Simulation summary

- sodium rhodium selenide (NaRhSe$_{2}$) (R-3m), (11-20) slab, 9.4 Å thick layer: HSE06 valence band maximum below the vacuum level 4.7 eV